DFT results

TASK gives interstitial O near the interface of SiO2 on Si3N4 (2.4 Å into the amorphous Si3N4 from interface 1, bonded to 2 Si at charge 0, bonded to 2 Si at charge -2) (remark: one site in one model; a metastable level in HSE06; the same calculation in HSE06 missed its lab check) a thermodynamic transition level ε(0/-1) relative to the valence band maximum of amorphous Si3N4 of 1.45 eV and a thermodynamic transition level ε(-1/-2) relative to the valence band maximum of amorphous Si3N4 of 0.85 eV.